{"compound": "MnSbTe", "space_group": "P2_1/c", "system": "(0 0 1) slab, 11.8 Å film", "method": "PBEsol+DMFT", "largest lasting moment of a d shell in the paramagnet [μB]": 3.043, "largest instantaneous moment of a d shell [μB]": 3.283}
{"compound": "Zn7S3Se4", "space_group": "R3m", "system": "bismuth at the selenium position (site 2 of 4), 1 in 12", "method": "DFT-HSE06", "remark": "doubtful: a missing or small moment may come from starting with too little spin, or none", "calculated widest gap near the Fermi level [eV]": 1.178, "net spin moment of the cell [μB]": 0.000, "largest spin moment on one atom [μB]": 0.000}
{"compound": "Ga3Ni4Mg", "space_group": "R-3m", "system": "(10-10) slab, 3.6 Å film", "method": "DFT (LDA)", "density of states within about 0.2 eV of the Fermi level [states/eV per atom]": 0.533}
{"compound": "scheelite-type neodymium arsenate", "system": "(0 0 1) slab, 5.7 Å film", "method": "DFT-HSE06", "electron affinity [eV]": 3.00}
{"compound": "orthorhombic YFeO3", "space_group": "Pnma", "system": "(100) surface, 11.1 Å film", "method": "DFT-HSE06", "remark": "doubtful: the run may have ended in a false, metastable or unconverged electronic or spin state", "ionization energy [eV]": 5.59}
{"compound": "Y4As3Te", "space_group": "P6_3/mmc", "system": "neutral arsenic vacancy (site 1 of 2), 48-atom cell", "method": "DFT-PBEsol", "density of states within about 0.4 eV of the Fermi level [states/eV per atom]": 0.305}
{"compound": "Ba7Al10", "space_group": "R-3m", "system": "Ge substituting for Al (site 2 of 3), 1 in 20", "method": "DFT-r2SCAN", "substitution energy [eV]": -0.65}
{"compound": "SnHgEuS4", "space_group": "Ama2", "method": "DFT-PBEsol", "lattice constant a [Å]": 10.17, "lattice constant b [Å]": 10.14, "lattice constant c [Å]": 6.562}
{"compound": "Al8Rh2Fe", "system": "(001)-oriented film, about 11 Å thick (on the ordered crystal's own axes), with In for the outermost Al", "method": "SCAN+rVV10", "calculated band gap [eV]": 0.00}
{"compound": "ZnNi2RhSc4", "space_group": "R-3m", "method": "r²SCAN+rVV10", "density of states within about 0.4 eV of the Fermi level [states/eV per atom]": 0.606}
{"compound": "Tl3OAt", "space_group": "P6_3/mmc", "system": "neutral hydrogen interstitial, 30-atom cell", "method": "DFT-r2SCAN", "calculated widest gap near the Fermi level [eV]": 0.784, "calculated gap between filled and empty levels [eV]": 0.784}
{"compound": "Pd2HoSi2", "space_group": "I4/mmm", "system": "(1 0 0) slab, 4.1 Å film", "method": "PET-OMat-S (machine-learned potential)", "surface energy [J/m2]": 1.39}